Computed values

When ZnO (P63mc) is measured, the band gap is 3.37 eV (300 K). Within HSE, ZnO (space group No. 160) is found to have a theoretical direct gap Eg,dir of 2.459 eV.
ordered Sc0.5Ga0.5N (space group No. 8) was studied in HISS, where its theoretical direct gap Eg,dir equals 3.739 eV.
Ca3Ga3Ge2SbO14 (space group No. 150) was studied in SG4, where its theoretical direct gap Eg,dir equals 3.287 eV.
LiHfRhPb (space group F-43m) was studied in B1WC, where its theoretical direct gap Eg,dir equals 2.243 eV.